Computed values

CuPt-type AgPd by MACE-MPA-0 (machine-learned potential) → formation enthalpy -0.05 eV atom⁻¹